{"formula": "Co3Mn (11-20)", "sg": "P-6m2", "case": "7.3 Å film", "xc": "PBEsol", "remark": "doubtful", "mean nearest-neighbour distance [Å]": 2.371, "vertical distance between the film's topmost and bottommost nuclei [Å]": 6.527, "minimum atomic pair distance r_min [Å]": 2.350}
{"formula": "Nb3S4", "sg": "P-3m1", "case": "2D slab, 2 layers", "xc": "r2SCAN+D3(BJ)", "mean nearest-neighbour distance [Å]": 2.484, "z_max − z_min of the atomic positions [Å]": 22.43, "mean interlayer d-spacing [Å]": 12.68}
{"formula": "MnSc2Mg (110)", "sg": "P4/mmm", "case": "8.9 Å film", "xc": "PBEsol", "mean nearest-neighbour distance [Å]": 2.682, "vertical distance between the film's topmost and bottommost nuclei [Å]": 6.944, "minimum atomic pair distance r_min [Å]": 2.490}
{"formula": "Bi2Sc4O (100)", "sg": "I4/mmm", "case": "6.4 Å film", "xc": "PBEsol", "mean nearest-neighbour distance [Å]": 2.467, "vertical distance between the film's topmost and bottommost nuclei [Å]": 4.565, "minimum atomic pair distance r_min [Å]": 2.119}
{"formula": "BaPt2AsSb", "sg": "P21/m", "case": "(010) surface, 6.9 Å film", "xc": "r²SCAN", "mean nearest-neighbour distance [Å]": 2.712, "vertical distance between the film's topmost and bottommost nuclei [Å]": 4.971, "minimum atomic pair distance r_min [Å]": 2.437}
{"formula": "AuBa3", "case": "(11-20) thin film, about 14 Å thick, with Cu for the outermost Au", "xc": "PBEsol", "mean nearest-neighbour distance [Å]": 3.443, "z_max − z_min of the atomic positions [Å]": 11.51, "nearest-neighbour distance from a substitution site to the rest of the slab [Å]": 3.112}
{"formula": "RhNb (001)", "sg": "Pmma", "case": "14.4 Å film", "xc": "PBEsol", "mean nearest-neighbour distance [Å]": 2.700, "vertical distance between the film's topmost and bottommost nuclei [Å]": 13.55, "minimum atomic pair distance r_min [Å]": 2.635}
{"formula": "BaIr2PdGa4", "sg": "R-3m", "case": "(11-20) surface, 8.5 Å film", "xc": "r²SCAN", "mean nearest-neighbour distance [Å]": 2.612, "vertical distance between the film's topmost and bottommost nuclei [Å]": 6.944, "minimum atomic pair distance r_min [Å]": 2.462}